First-principles data

When InPdPt (P2<sub>1</sub>/m) is calculated with r2SCAN meta-GGA, the density of states at the Fermi energy including spin-orbit interaction is 0.41 per eV per atom.
When ZrTaCo (Fddd) is calculated with r2SCAN meta-GGA, the ε<sub>2</sub> at 3 eV excluding the intraband (Drude) term is 19 and the ε<sub>2</sub> at 5 eV excluding the intraband (Drude) term is 11.
When Al<sub>4</sub>FeHf (Pmma) is calculated with r2SCAN meta-GGA, the minimum Fe–Al interatomic distance is 2.30 angstrom and the minimum Hf–Fe interatomic distance is 2.58 angstrom.
When Rb2Zn3PtF12 (R-3m) is calculated with r2SCAN shifted to the HSE06 gap, the direct absorption edge (α = 1 μm⁻¹) is 4.34 eV, the calculated absorption onset relative to the band gap is 0.31 eV, the direct absorption edge (α = 10 μm⁻¹) is 5.16 eV, the direct-transition absorption coefficient α(589 nm) is 0.00 per μm and the ideal solar cell efficiency η (thickness L = 0.5 μm, direct absorption) is 0.0 %.